* CuMnNiGeO6 [R3]: optPBE-vdW (remark: not the ground state; doubtful: it includes the strain energy of another functional's geometry) energy of mixing from CuNi2GeO6 and CuMn2GeO6 in the R3 structure -28.11 meV/atom